DFT results

clean (110) facet of Cu, reaction MoCl5 → MoCl4* + Cl*, 1.08 nm² slab cell, gas phase at 10 Pa by transition-state theory on r²SCAN+rVV10 (remark: this method missed its lab check on sticking probabilities; the saddle may be that of another motion) -> log₁₀ of the net reaction rate per surface site (s⁻¹) at 150 °C, side reactions ignored 4.2, log₁₀ of the net reaction rate per surface site (s⁻¹) at 250 °C, side reactions ignored 4.1, log₁₀ of the net reaction rate per surface site (s⁻¹) at 350 °C, side reactions ignored 4.1, log₁₀ of the net reaction rate per surface site (s⁻¹) at 450 °C, side reactions ignored 4.1
clean (0001) facet of Ru, reaction [C4H9S]* + Ru(acac)2(CO)2 → [C4H9S]Ru(acac)2(CO)* + CO (Ru(acac)2(CO)2 = bis(acetylacetonato)dicarbonylruthenium) at a full inhibitor layer of butanethiol (bound by BuSH → C4H9S* + ½ H2; 5.7 per nm²), less one molecule per cell,, 1.57 nm² slab cell, gas phase at 10 Pa by transition-state theory on optB88-vdW//r²SCAN+rVV10 (remark: not checked against measurements; from a constrained structure, not a true saddle; the final products' energy is unknown; with estimated vibrations) -> log₁₀ of the net reaction rate per surface site (s⁻¹) at 150 °C, side reactions ignored -47.2, log₁₀ of the net reaction rate per surface site (s⁻¹) at 250 °C, side reactions ignored -38.9, log₁₀ of the net reaction rate per surface site (s⁻¹) at 350 °C, side reactions ignored -33.2
dimerized Si(100)-(2×1) slab bearing one NH<sub>2</sub> per dimer along one side of the row and one H per dimer along the other, reaction [C4H9S]* + HfCl4 → Cl* + [C4H9S]HfCl3 at a full inhibitor layer of butanethiol (bound by BuSH + NH2* → C4H9S* + NH3; 3.4 per nm²), 1.18 nm² slab cell, gas phase at 10 Pa by transition-state theory on HSE06-D3(BJ)//r²SCAN+rVV10 (remark: not checked against measurements; an unconfirmed saddle; the separated products may be too high; with estimated vibrations) -> log₁₀ of the net reaction rate per surface site (s⁻¹) at 150 °C, side reactions ignored -4.7, log₁₀ of the net reaction rate per surface site (s⁻¹) at 250 °C, side reactions ignored -3.7, log₁₀ of the net reaction rate per surface site (s⁻¹) at 350 °C, side reactions ignored -3.1
amorphous HfO2 with 6.7 OH per nm², reaction O-H* + SiH3(nBu) → O-SiH2(nBu)* + H2 (SiH3(nBu) = butylsilane), 1.19 nm² cell, gas at 10 Pa by transition-state theory on HSE06-D3(BJ)//r²SCAN+rVV10 (remark: r2SCAN+rVV10 missed its lab check on sticking probabilities; a lower path may exist; one patch of a glass that a learned potential made) -> log₁₀ of the net reaction rate per surface site (s⁻¹) at 150 °C, side reactions ignored -4.0, log₁₀ of the net reaction rate per surface site (s⁻¹) at 250 °C, side reactions ignored -3.6, log₁₀ of the net reaction rate per surface site (s⁻¹) at 350 °C, side reactions ignored -3.4, log₁₀ of the net reaction rate per surface site (s⁻¹) at 450 °C, side reactions ignored -3.2
clean (110) facet of W, reaction [C4H9S]* + HfCp2Cl2 → Cl* + [C4H9S]Hf(C5H5)2Cl (HfCp2Cl2 = dichlorobis(cyclopentadienyl)hafnium) at a full inhibitor layer of butanethiol (bound by BuSH → C4H9S* + ½ H2; 6.1 per nm²), less one molecule per cell,, 1.48 nm² slab cell, gas phase at 10 Pa by transition-state theory on rev-vdW-DF2//r²SCAN+rVV10 (remark: not checked against measurements; from a constrained structure, not a true saddle; the final products' energy is unknown; the reference layer relaxed to a lower form; with estimated vibrations) -> log₁₀ of the net reaction rate per surface site (s⁻¹) at 150 °C, side reactions ignored -56.0, log₁₀ of the net reaction rate per surface site (s⁻¹) at 250 °C, side reactions ignored -45.7, log₁₀ of the net reaction rate per surface site (s⁻¹) at 350 °C, side reactions ignored -38.6
amorphous SiO<sub>2</sub> with 4.1×10¹⁴ OH/cm², reaction O-H* + Ru(EtCp)2 → O-Ru(EtCp)* + EtCpH (Ru(EtCp)2 = bis(ethylcyclopentadienyl)ruthenium) at a full inhibitor layer of trimethoxy(propyl)silane (bound by Si(nPr)(OMe)3 + H* → SiC5H13O2* + CH4O; 2.8 per nm²), less one molecule per cell,, 1.45 nm² slab cell, gas phase at 10 Pa by transition-state theory on optB88-vdW//r²SCAN+rVV10 (remark: not checked against measurements; one patch of a glass that a learned potential made; the slab has a lower form; with estimated vibrations) -> log₁₀ of the net reaction rate per surface site (s⁻¹) at 150 °C, side reactions ignored -17.3, log₁₀ of the net reaction rate per surface site (s⁻¹) at 250 °C, side reactions ignored -14.5
TiN(111), with a full layer of O in the places of the next N, and H on one O in three, carrying the product of O-H* + Ru(EtCp)(NC4H4) → O-Ru(EtCp)* + pyrrole, reaction Ru(EtCp)* + H2 → RuH(EtCp)* + H* (with that H on an atom that held the fragment), 0.93 nm² slab cell, gas phase at 10 Pa by transition-state theory on optB88-vdW//r²SCAN+rVV10 (remark: not checked against measurements; the precursor's own reaction is doubtful; the product can fall back, so it assumes a further step that takes 1 s) -> log₁₀ of the net reaction rate per surface site (s⁻¹) at 150 °C, side reactions ignored -17.0, log₁₀ of the net reaction rate per surface site (s⁻¹) at 250 °C, side reactions ignored -15.8, log₁₀ of the net reaction rate per surface site (s⁻¹) at 350 °C, side reactions ignored -15.0, log₁₀ of the net reaction rate per surface site (s⁻¹) at 450 °C, side reactions ignored -14.4
wurtzite-phase ZnO(0001) hydroxylated to a coverage of 5.6 bridge-bonded OH per nm², reaction Hf(NMe2)4 → Hf(NMe2)3* + NMe2* (Hf(NMe2)4 = tetrakis(dimethylamido)hafnium) at a full inhibitor layer of (dimethylamino)trimethylsilane (bound by SiMe3(NMe2) + H* → SiC3H9* + C2H7N; 2.8 per nm²), less one molecule per cell,, 1.44 nm² slab cell, gas phase at 10 Pa by transition-state theory on optB88-vdW//r²SCAN+rVV10 (remark: not checked against measurements; a lower path may exist; a surface atom is drawn up, over an unknown barrier; from a constrained structure, not a true saddle; other bonds change too; the polar slab has an unscreened field; the top may be a constrained point on the way into the layer; with estimated vibrations) -> log₁₀ of the net reaction rate per surface site (s⁻¹) at 150 °C, side reactions ignored -4.0, log₁₀ of the net reaction rate per surface site (s⁻¹) at 250 °C, side reactions ignored -4.3, log₁₀ of the net reaction rate per surface site (s⁻¹) at 350 °C, side reactions ignored -5.0